DFT results

1. Si, Sn$_{\mathrm{Si}}$-v$_{\mathrm{Si}}$ pair, charge -1, spin 1/2, about C2h symmetry, nucleus: Si with 3 Si at 2.34 to 2.40 Å and 1 Sn at 2.84 Å, with the most spin, mean of 4 alike: HSE06 hybrid DFT (remark: sensitive to the k-mesh; the isotropic part lacks core polarization) isotropic ²⁹Si hyperfine parameter A$_{iso}$ -149 MHz, ²⁹Si anisotropic hyperfine parameter b (with A∥ = a + 2b) -19.6 MHz